First-principles data

According to MACE-MPA-0 (machine-learned potential), NaLi3PtO4 [Cm] (Cm order with 58% unlike pairs) has an atomic volume of 12 Å^3/atom.